First-principles data

Crystal & Space group & Case & Functional & Remark & Result \\
\hline
trigonal AlGa$_3$N$_2$P$_2$ & No. 156 & under biaxial strain of +1.6% in the (0001) plane & PET-OMat-S (machine-learned potential) & - & strain energy 4.989 meV per atom; ⟨σ$_∥$⟩ (tension positive) 3.044 GPa \\
rhombohedral Zr$_2$WSiO$_8$ & No. 160 & uniaxial strain ∥ [0001]: +1.5% & MACE-MPA-0 (machine-learned potential) & - & strain energy 0.860 meV per atom; σ (uniaxial, tension positive) 0.710 GPa \\
tetragonal InSi$_2$NbO$_8$ & No. 119 & - & vdW-DF-C09 & - & effective mass of electrons 1.55 m₀ \\
trigonal CdZnTe$_2$ & No. 156 & - & PET-MAD-S 1.6 (machine-learned potential) & without LO-TO splitting & highest Γ-point phonon frequency 174 1/cm \\
hexagonal tantalum(IV) carbide & No. 194 & - & RPBE & doubtful & average electron speed at the Fermi level 6.016 10⁵ m/s \\
InGaAlAs3 & P3m1 & - & PBEsol+D3(BJ) & doubtful: it includes the strain energy of another functional's geometry & ΔH$_f$ -0.23 eV per atom \\
trigonal ScAlGaN$_3$ & No. 156 & - & PBEsol & - & effective mass of electrons 0.46 m₀ \\
BiSb$_3$Se$_6$ & - & sheet & HSE06@PBE & - & ionization potential 5.62 eV \\